DFT results

## Cd₂Zn₅S₇ (space group Cm), Sb dopant on a Cd site (Sb_Cd) (site 1 of 2), sublattice concentration 1/4
EV93 results
computed largest gap near EF: 0.908 eV
computed E_gap (HOMO-LUMO): 0.834 eV

## Sr2BiI, (11-20) film, about 10 Å thick (on the ordered crystal's own axes)
BLYP results
EA: 1.87 eV